Simulation summary

1. electron-impact ion-pair formation from gas-phase FCO giving CO⁺ and F⁻: r2SCAN-D4//ωB97X-D3(BJ) (remark: not checked against measurements) 0 K thermochemical threshold energy 12.49 eV
2. gas-phase dissociative electron attachment e⁻ + GeMe3(NHMe) → GeMe2(NHMe)⁻ + CH3: ωB97M-V//ωB97X-D3(BJ) (remark: not checked against measurements) 0 K thermochemical threshold energy 2.04 eV
3. electron-impact dissociative attachment of MoH2Cl3 gas forming MoHCl3 and H⁻: CCSD(T)//ωB97X-D3(BJ) (remark: not checked against measurements) 0 K thermochemical threshold energy 1.20 eV
4. dissociative electron attachment to gas-phase GeOBr2 yielding GeBr2⁻ + O: r2SCAN-D4//ωB97X-D3(BJ) (remark: not checked against measurements) 0 K thermochemical threshold energy 1.83 eV
5. dissociative electron attachment to gas-phase NbF2Cl2 yielding NbFCl2⁻ + F: r2SCAN-D4//ωB97X-D3(BJ) (remark: not checked against measurements) 0 K thermochemical threshold energy 4.04 eV
6. the gas-phase dissociative ionization e⁻ + Pt(CO)3(PH3) → Pt(CO)3⁺ + PH3 + 2 e⁻: PBE0-D3(BJ)//ωB97X-D3(BJ) (remark: not checked against measurements) 0 K thermochemical threshold energy 9.32 eV
7. gas-phase dissociative attachment (e + Ni(CO)3(PH3) → CO + Ni(CO)2(PH3)⁻): ωB97M-V//ωB97X-D3(BJ) (remark: not checked against measurements; the double hybrid and the other functionals disagree) 0 K thermochemical threshold energy 0.63 eV
8. gas-phase dissociative ionization e⁻ + SiH3(OEt) → SiH2(OEt)⁺ + H + 2 e⁻: PBE0-D3(BJ)//ωB97X-D3(BJ) (remark: not checked against measurements) 0 K thermochemical threshold energy 10.70 eV
9. reaction GaCl2(AsH3)(g) + e⁻ → GaCl(AsH3)⁺(g) + Cl(g) + 2e⁻: B2GP-PLYP-D3(BJ)//ωB97X-D3(BJ) (remark: not checked against measurements) 0 K thermochemical threshold energy 10.57 eV
10. gas-phase dissociative ionization e⁻ + Ru(chd)(CO) → Ru(CO) + chd⁺ + 2 e⁻, chd: 1,3-cyclohexadiene: B2GP-PLYP-D3(BJ)//ωB97X-D3(BJ) (remark: not checked against measurements) 0 K thermochemical threshold energy 10.97 eV
11. gas-phase dissociative ionization e⁻ + In(SiMe3)Cl2 → In(SiMe3)Cl + Cl⁺ + 2 e⁻: PBE0-D3(BJ)//ωB97X-D3(BJ) (remark: not checked against measurements) 0 K thermochemical threshold energy 16.87 eV
12. gas-phase dissociative electron attachment e⁻ + GaMe2(O2CH) → GaMe2⁻ + O2CH: ωB97M-V//ωB97X-D3(BJ) (remark: not checked against measurements) 0 K thermochemical threshold energy 4.14 eV
13. electron attachment to an isolated Pt(PF3)2 molecule with dissociation into neutral Pt(PF3) and the PF3⁻ anion: B2GP-PLYP-D3(BJ)//ωB97X-D3(BJ) (remark: not checked against measurements) 0 K thermochemical threshold energy 2.30 eV
14. gas-phase ion-pair formation e⁻ + Si(CH2SiMe3)(OMe)3 → Si(OMe)3⁻ + CH2SiMe3⁺ (rearranged) + e⁻: ωB97M-V//ωB97X-D3(BJ) (remark: not checked against measurements) 0 K thermochemical threshold energy 9.12 eV
15. electron-impact dissociative attachment of GeFBr gas forming GeF and Br⁻: r2SCAN-D4//ωB97X-D3(BJ) (remark: not checked against measurements) 0 K thermochemical threshold energy 0.38 eV
16. dissociative electron attachment to gas-phase MoClBr3 yielding MoBr3⁻ + Cl: PBE0-D3(BJ)//ωB97X-D3(BJ) (remark: not checked against measurements) 0 K thermochemical threshold energy 0.84 eV
17. gas-phase dissociative electron attachment e⁻ + MgH(NEtMe) → MgH⁻ + NEtMe: B2GP-PLYP-D3(BJ)//ωB97X-D3(BJ) (remark: not checked against measurements) 0 K thermochemical threshold energy 2.28 eV
18. dissociative electron attachment to gas-phase NCO yielding CN⁻ + O, parent molecule: the neutral radical of the isocyanato ligand: B2GP-PLYP-D3(BJ)//ωB97X-D3(BJ) (remark: not checked against measurements) 0 K thermochemical threshold energy 1.91 eV
19. electron-impact ion-pair formation from gas-phase CH2BrI giving CH2Br⁺ and I⁻: PBE0-D3(BJ)//ωB97X-D3(BJ) (remark: not checked against measurements) 0 K thermochemical threshold energy 7.86 eV
20. electron-impact ion-pair formation from gas-phase WF4Cl2 giving WF3Cl2⁺ and F⁻: B2GP-PLYP-D3(BJ)//ωB97X-D3(BJ) (remark: not checked against measurements) 0 K thermochemical threshold energy 9.71 eV
21. gas-phase dissociative ionization e⁻ + ZnMeCl → ZnMe⁺ + Cl + 2 e⁻: B2GP-PLYP-D3(BJ)//ωB97X-D3(BJ) (remark: not checked against measurements) 0 K thermochemical threshold energy 11.85 eV
22. dissociative electron ionisation of an isolated TeCl2 molecule giving neutral TeCl, Cl⁺ and 2 outgoing electrons: ωB97M-V//ωB97X-D3(BJ) (remark: not checked against measurements) 0 K thermochemical threshold energy 15.49 eV
23. gas-phase dissociative electron attachment e⁻ + SiH3(SMe) → SiH2(SMe)⁻ + H: PBE0-D3(BJ)//ωB97X-D3(BJ) (remark: not checked against measurements) 0 K thermochemical threshold energy 2.02 eV
24. dissociative electron attachment to gas-phase Ta(SiCl3)Cl4 yielding Ta(SiCl3)Cl3⁻ + Cl: ωB97M-V//ωB97X-D3(BJ) (remark: not checked against measurements) 0 K thermochemical threshold energy 0.93 eV